In$_{3}$AlAs$_{4}$ (space group P$\bar{4}$3m), lanthanum at the indium position, ordered phase of the alloy by hybrid DFT (HSE06) -> only stable charge 0.00 e
Si2ON2 (space group Cmc21), interstitial Li by DD-RSH-CAM (remark: a lower state may be missing; the carriers may be the host's own; a further charge may be stable; this method missed its lab check) -> only stable charge 1 e
β-molybdenum disilicide (space group P6$_{2}$22), tin at the silicon position by DD-RSH-CAM (remark: this method missed its lab check) -> only stable charge 0.00 e
alpha-bismuth telluride, boron at the bismuth position by DD-RSH-CAM (remark: a further charge may be stable; this method missed its lab check) -> only stable charge 0.00 e
GeSi$_{3}$ (space group P$\bar{4}$m2), titanium at the silicon position, chemically ordered alloy, 2g lattice site, coordination shell of 2 Si and 2 Ge with mean radius 2.38 Å by r²SCAN with HSE06 band edges (remark: this method missed its lab check) -> only stable charge 0.00 e
2H-WS2 (space group P63/mmc), Se on S's site by r²SCAN+rVV10 with HSE06 band edges -> only stable charge 0.00 e
γ-indium monoselenide, oxygen at the selenium position, site 3a, first coordination shell 3 × In, average site–In distance 2.65 Å by hybrid DFT (HSE06) -> only stable charge 0.00 e
alpha-arsenic telluride, phosphorus at the arsenic position, at the 4i position with 3 Te nearest neighbours at 2.67 Å on average by hybrid DFT (HSE06) (remark: this method missed its lab check) -> only stable charge 0.00 e
zincblende zinc selenide (space group F$\bar{4}$3m), oxygen at the selenium position by hybrid DFT (HSE06) -> only stable charge 0.00 e